DFT results

[r2SCAN meta-GGA] HfV2B4 [Immm]: B–B nearest-neighbor distance = 1.80 angstrom, dNN(V–B) = 2.26 angstrom, dNN(Hf–B) = 2.41 angstrom
[r2SCAN meta-GGA] Mo₄SiB [P4/mcc]: plasma frequency = 4.84 eV, r.m.s. Fermi speed = 4.20 ×10⁵ m/s, λ × ρ0 = 9.43 ×10⁻¹⁶ Ω m², minimum plasma frequency = 3.92 eV, Drude plasma energy (maximum over directions) = 6.29 eV, resistivity × MFP along the best axis = 5.78 ×10⁻¹⁶ Ω m²
[r2SCAN meta-GGA] CuAl2-type FeSn₂: average interband contribution to Im(ε) in the 800–2500 nm range = 45
[r2SCAN meta-GGA] RbTc₂F₁₁ [Ibam]: computed Eg^dir = 0.68 eV
[r2SCAN meta-GGA] PrRh₃B₂ [P6/mmm]: dNN(Rh–B) = 2.22 angstrom, Pr–Pr nearest-neighbor distance = 3.12 angstrom
[r2SCAN meta-GGA] ScZnAl [P6₃/mmc]: saturation magnetisation μ_0M_s = 0.045 T, spin polarization at the Fermi level = -12 %
[r2SCAN meta-GGA] Cs2NaAmF6 [Fm-3m]: Cs 5p orbital occupancy per atom = 5.9, cesium 5p band centre (filled states only, valence band top at zero) = -8.40 eV, Am 6d orbital occupancy per atom = 1.0, americium 6d band centre (filled states only, valence band top at zero) = -5.54 eV, Am 5f orbital occupancy per atom = 6.2, americium 5f band centre (filled states only, valence band top at zero) = -0.51 eV
[r2SCAN+rVV10 shifted to the HSE06 gap] InNbCl₆ [C2/m]: RI (long-wavelength limit) = 2.24, high-frequency dielectric constant = 5.03, index of refraction n for 589 nm light = 2.50, double refraction at long wavelengths = 0.104, Δn(589 nm) = 0.239, direct optical absorption onset E_onset at 1 μm⁻¹ = 2.45 eV
[r2SCAN meta-GGA] Li₂PdF₅ [Cmcm]: mean atomic volume = 12 Å3/atom
[r2SCAN+rVV10] Cs₃GaAs₂ [P2₁/c]: b-axis electron effective mass = 0.26 m0, electron m* at 6° relative to the a–b plane normal = 0.27 m0, effective mass of electrons at an angle of 6° to the crystallographic a axis = 0.43 m0
[r2SCAN meta-GGA] NaTm(SO₄)₂ [P2₁/m]: single-crystal elastic constant C11 = 92.8 GPa, single-crystal elastic constant C12 = 24.7 GPa, single-crystal elastic constant C13 = 14.2 GPa, single-crystal elastic constant C22 = 158 GPa, single-crystal elastic constant C23 = 31.2 GPa, single-crystal elastic constant C33 = 46.9 GPa
[r2SCAN meta-GGA] Ti₂RhPd [P4/mmm]: compression modulus = 181 GPa